Formula  System  Theory  Remark  ¹¹⁵In nuclear quadrupole coupling constant (C_Q) [MHz]
amorphous In-Ga-Zn oxide (In:Ga:Zn = 1:2:1)  In atom (bonded to 6 O; 3.55 Å from the defect) at an O vacancy (charge +2; the missing O was bonded to 2 In and 1 Ga; nearest metals In at 2.4 Å, Ga at 2.6 Å, Ga at 2.8 Å, In at 3.0 Å and Ga at 3.2 Å)  LAK on r²SCAN geometries  such values missed their lab check, which had only other elements; a learned potential made the glass  -140